Computed values

formula & space group & theory & computed E_gap [eV] \\
\hline
Tl₂Ca₃F₈ & C2/m & DFT-HSE06 & 5.82 \\
YNi5Ge2 & Immm & DFT-r2SCAN & 0.00 \\
Li2AgSb & F-43m & DFT-HSE06 & 0.84 \\
YSnF₇ & P2₁ & DFT-HSE06 & 7.50 \\